HSE06 predicts that nitrogen on the oxygen site with added fluorine near the interface of a-SiO2 on a-InGaZnO4 (6.5 Å from interface 1 on the amorphous InGaZnO4 side) (remark: one site in one model; a metastable level; the glass itself may hold the carrier; includes a wider rearrangement of the stack; its depth differs with its charge; this method missed its lab check) has a thermodynamic charge-state transition energy (0/-1) measured from the valence band top of amorphous InGaZnO4 of 2.38 eV.